tetragonal Ni<sub>2</sub>CoMn (I4/mmm, no. 139), (100)-oriented surface, thickness t = 3.5 Å
functional: HSE06
work function: 4.14 eV

WPt2Ni (I4/mmm), (100) surface, 3.8 Å film
functional: HSE06
work function: 5.60 eV

orthorhombic InWO<sub>4</sub> (Cmmm, no. 65), (010)-oriented surface, thickness t = 14.1 Å
functional: HSE06
work function: 4.32 eV

B1 chromium nitride, (001)-oriented surface, thickness t = 6.1 Å
functional: HSE06
remark: not the ground state; doubtful: this k-mesh is coarse for a metal
work function: 3.71 eV

RhCo3 (Pm-3m), (311) surface, 4.3 Å film
functional: PBEsol
work function: 4.79 eV

tetragonal BiPd<sub>4</sub>Pt<sub>4</sub> (I4/mmm, no. 139), (100)-oriented surface, thickness t = 12.7 Å
functional: r2SCAN
work function: 4.74 eV

triclinic Ga<sub>2</sub>Cu<sub>3</sub>Au<sub>6</sub> (P-1, no. 2), (100)-oriented surface, thickness t = 13.7 Å
functional: HSE06
remark: doubtful: the cells may differ in a second way, such as a distortion that only some of them made, so their differences needn't come from the stated change
work function: 4.62 eV

monoclinic MoNb<sub>2</sub>Se<sub>6</sub> (C2/m, no. 12), 2D sheet, 2 ML
functional: HSE06+D3(BJ)
work function: 5.42 eV

rhombohedral WTa<sub>2</sub>ZrC<sub>4</sub> (R3m, no. 160), (11-20)-oriented surface, thickness t = 6.3 Å
functional: PBEsol
work function: 4.01 eV

orthorhombic NbTiO<sub>4</sub> (Pmma, no. 51), (100)-oriented surface, thickness t = 5.8 Å
functional: LDA
remark: doubtful
work function: 4.50 eV

cubic CoSnGe (F-43m, no. 216), (110)-oriented surface, thickness t = 18.7 Å
functional: rMS-RPBEl
work function: 4.40 eV

trigonal InAuCo (P3m1, no. 156), (11-20)-oriented surface, thickness t = 6.7 Å
functional: PBEsol
work function: 4.62 eV

cubic AlAg<sub>2</sub>Y (Fm-3m, no. 225), (110)-oriented surface, thickness t = 9.5 Å
functional: r2SCAN
work function: 3.59 eV

tetragonal Ni<sub>2</sub>Ta<sub>3</sub> (I4/mmm, no. 139), (110)-oriented surface, thickness t = 8.9 Å
functional: OFR2
work function: 4.58 eV

trigonal AlCoRhRu (P3m1, no. 156), (11-20)-oriented surface, thickness t = 4.1 Å
functional: r2SCAN
work function: 4.24 eV

MgYPd4Sn2 (R-3m), (10-10) surface, 6.7 Å film
functional: HISS
work function: 3.87 eV